r2SCAN run on trigonal PtAg2 (P-3m1, #164), (01-12) surface finished: work function φ = 4.53 eV
r2SCAN+rVV10 run on cubic YPd3Se4 (Pm-3n, #223), (211) surface finished: work function φ = 4.99 eV
PBE run on orthorhombic LaYIr2 (Pmmn, #59), (001) surface finished: work function φ = 2.66 eV
r2SCAN run on CuGeP2 (I-42d), (100) surface finished: work function φ = 4.87 eV
PBE run on tetragonal BaBe2Ge2 (I4/mmm, #139), (001) surface finished: work function φ = 2.01 eV
r2SCAN run on tetragonal YHfSi (I4/mmm, #139), (001) surface finished: work function φ = 2.91 eV
r2SCAN+rVV10 run on tetragonal MgAuSb (P4/nmm, #129), (100) surface finished: work function φ = 4.12 eV
r2SCAN run on orthorhombic CuPtSbS2 (Cmc2_1, #36), (010) surface finished: work function φ = 4.92 eV
r2SCAN run on CuSe (P-3m1), (0001) surface finished: work function φ = 5.64 eV
r2SCAN run on monoclinic La2Ru2Al (C2/c, #15), (100) surface finished: work function φ = 2.71 eV
r2SCAN run on AcRhSi3 (I4mm), (100) surface finished: work function φ = 3.66 eV
r2SCAN run on MgBH (R-3m), (0001) surface finished: work function φ = 4.54 eV
r2SCAN run on orthorhombic Ca2NdMg4Ge4 (Immm, #71), (110) surface finished: work function φ = 2.23 eV
r2SCAN run on cubic AgTe (Fm-3m, #225), (211) surface finished: work function φ = 5.35 eV
r2SCAN run on ThGe2 (Cmcm), (130) surface finished: work function φ = 3.89 eV
r2SCAN run on Hf2Sn2N (P-3m1), (0001) surface finished: work function φ = 4.94 eV
PBE run on CsRhPbSn3 (Fmm2), (010) surface finished: work function φ = 1.15 eV
PBE run on cubic La3IrIn (Pm-3m, #221), (110) surface finished: work function φ = 2.58 eV
r2SCAN run on SrPdO2 (P4/mmm), (001) surface finished: work function φ = 1.90 eV
r2SCAN+rVV10 run on cubic BaPt (Pm-3m, #221), (110) surface finished: work function φ = 2.87 eV
r2SCAN run on rock-salt VC (Fm-3m), (100) surface finished: work function φ = 4.28 eV [experiment: VC (Fm-3m): work function 3.8 eV]
PBE run on Pa3Te (Pm-3m), (111) surface finished: work function φ = 3.22 eV
PBE run on LaNiAs (P-6m2), (0001) surface, no spin finished: work function φ = 1.99 eV
r2SCAN run on trigonal Ca3Cu2Si2 (P-3m1, #164), (0001) surface finished: work function φ = 2.97 eV
r2SCAN run on hexagonal SrBeSi (P6_3/mmc, #194), (0001) surface finished: work function φ = 1.92 eV
r2SCAN run on tetragonal Y3Co4Ge2Si2 (I4/mmm, #139), (001) surface finished: work function φ = 2.80 eV
r2SCAN+rVV10 run on orthorhombic ZrP2 (Pnma, #62), (102) surface finished: work function φ = 4.54 eV
r2SCAN+rVV10 run on Ba2ScAuSi2 (P-4m2), (001) surface finished: work function φ = 1.98 eV
r2SCAN+rVV10 run on β-ZrNiH (Cmcm, #63), (150) surface, ISPIN = 1 finished: work function φ = 3.99 eV
PBE run on LaPt (Cmcm), (010) surface finished: work function φ = 2.51 eV
PBE run on CsCl-type YTl (Pm-3m), (211) surface finished: work function φ = 3.31 eV
PBE run on tetragonal BaLu4Rh5 (P4/mmm, #123), (001) surface finished: work function φ = 1.97 eV